Calculated properties

YAuOS in Cmme, no. 67, fixed LaAuOS cell
functional: PBEsol
⟨dNN⟩: 2.335 angstrom
average of the 4 shortest interatomic distances from the Y site: 2.291 angstrom

L10 TiIr, +1.6% [110] uniaxial strain, lateral dimensions fixed
functional: r2SCAN
⟨dNN⟩: 2.703 angstrom
shortest Ti–neighbor distance in the first coordination shell: 2.703 angstrom
first-shell Ti bond distance (max.): 2.943 angstrom

RhNiPt2Al4 in Imm2, no. 44, -2.4% [010] uniaxial strain, lateral dimensions fixed
functional: r2SCAN
⟨dNN⟩: 2.548 angstrom
shortest Al–neighbor distance in the first coordination shell: 2.514 angstrom
first-shell Al bond distance (max.): 3.157 angstrom

ZrSnS2Se2 in P3m1, no. 156, under biaxial strain of +2.4% in the (0001) plane, other dimensions fixed
functional: r2SCAN+D3(BJ)
⟨dNN⟩: 2.640 angstrom
shortest S–neighbor distance in the first coordination shell: 2.585 angstrom
first-shell S bond distance (max.): 2.624 angstrom

CaScIrPt in Amm2, no. 38
functional: PBEsol
⟨dNN⟩: 2.792 angstrom
unit cell dimension a: 4.445 angstrom
unit cell dimension b: 3.219 angstrom
lattice parameter c: 10.57 angstrom
average of the 7 shortest interatomic distances from the Sc site: 2.827 angstrom

LiTaS3 in Pnma, +3% biaxial strain in the (010) plane, other dimensions held
functional: r2SCAN
⟨dNN⟩: 2.336 angstrom
shortest Li–neighbor distance in the first coordination shell: 2.551 angstrom
first-shell Li bond distance (max.): 2.565 angstrom

CoNiAl2 in Fm-3m, on the lattice of NiAgAl2
functional: r2SCAN
⟨dNN⟩: 2.619 angstrom
average of the 8 shortest interatomic distances from the Co site: 2.619 angstrom

Ir5GaAl4 in P4/mmm, +4.5% shear strain between [110] and [001]
functional: r2SCAN
⟨dNN⟩: 2.542 angstrom
shortest Ir–neighbor distance in the first coordination shell: 2.536 angstrom
first-shell Ir bond distance (max.): 2.691 angstrom

SrC6 in Pm-3m, no. 221
functional: r2SCAN
⟨dNN⟩: 1.540 angstrom
unit cell dimension a: 4.106 angstrom

Ti3PtSi4 in Pm, +1.5% uniaxial strain along [001], other dimensions held
functional: r2SCAN
⟨dNN⟩: 2.470 angstrom
shortest Si–neighbor distance in the first coordination shell: 2.427 angstrom
first-shell Si bond distance (max.): 2.911 angstrom

FeRh4AuGa2 in P4/mmm, no. 123, under biaxial strain of +3% in the (001) plane, other dimensions fixed
functional: PBEsol
⟨dNN⟩: 2.642 angstrom
shortest Au–neighbor distance in the first coordination shell: 2.768 angstrom
first-shell Au bond distance (max.): 2.954 angstrom

Co3Ni5Si4 in P3m1, on the lattice of Co3Ni5Ge4
functional: r2SCAN
⟨dNN⟩: 2.359 angstrom
average of the 11 shortest interatomic distances from the Si site: 2.504 angstrom

In9SnBi2 in P4/mmm, +1% biaxial strain in the (001) plane, other dimensions held
functional: r2SCAN
⟨dNN⟩: 3.277 angstrom
shortest Sn–neighbor distance in the first coordination shell: 3.276 angstrom
first-shell Sn bond distance (max.): 3.436 angstrom

Pt2F5 in C2/c, no. 15
functional: PBEsol
remark: doubtful
⟨dNN⟩: 1.984 angstrom
unit cell dimension a: 12.68 angstrom
unit cell dimension b: 5.431 angstrom

Sc2Al in P63/mmc, +1% biaxial strain in the (10-10) plane, other dimensions held
functional: r2SCAN
⟨dNN⟩: 2.927 angstrom
shortest Al–neighbor distance in the first coordination shell: 2.833 angstrom
first-shell Al bond distance (max.): 3.249 angstrom

AgTe2O5 in C2/c, +1.6% biaxial strain in the (001) plane, other dimensions held
functional: r2SCAN+D3(BJ)
⟨dNN⟩: 1.919 angstrom
shortest O–neighbor distance in the first coordination shell: 1.865 angstrom
first-shell O bond distance (max.): 2.183 angstrom

TiNi2Pd2Cu3 in P4mm, no. 99, fixed MnNi2Pd2Cu3 cell
functional: PBEsol
⟨dNN⟩: 2.497 angstrom
average of the 12 shortest interatomic distances from the Ti site: 2.586 angstrom

InVO4 in I41/a, no. 88, sheared by +4.5% between the [100] and [001] axes
functional: HSE06
⟨dNN⟩: 1.795 angstrom
shortest V–neighbor distance in the first coordination shell: 1.709 angstrom
first-shell V bond distance (max.): 1.728 angstrom

NiV2O6 in Cmmm, no. 65, fixed NiTa2O6 cell
functional: r2SCAN
⟨dNN⟩: 1.887 angstrom
average of the 6 shortest interatomic distances from the V site: 1.959 angstrom

LiAgNaTaTe4 in P222, no. 16, fixed LiAgCuTaTe4 cell
functional: r2SCAN
⟨dNN⟩: 2.675 angstrom
average of the 4 shortest interatomic distances from the Na site: 2.801 angstrom

BaAg2GeSe3S in Cm, +1.5% biaxial strain in the (010) plane, other dimensions held
functional: r2SCAN
⟨dNN⟩: 2.524 angstrom
shortest Ag–neighbor distance in the first coordination shell: 2.618 angstrom
first-shell Ag bond distance (max.): 2.756 angstrom

Fe3Ir8 in C2/m, +2.25% shear strain between [001] and [010]
functional: PBEsol
⟨dNN⟩: 2.619 angstrom
shortest Fe–neighbor distance in the first coordination shell: 2.602 angstrom
first-shell Fe bond distance (max.): 2.697 angstrom

Cu2ZnO4 in I41/a, on the lattice of Ag2ZnO4
functional: r2SCAN
⟨dNN⟩: 1.916 angstrom
average of the 4 shortest interatomic distances from the Cu site: 1.893 angstrom

ZrCo7 in P-6m2, no. 187, fixed TiCo7 cell
functional: PBEsol
⟨dNN⟩: 2.404 angstrom
average of the 12 shortest interatomic distances from the Zr site: 2.508 angstrom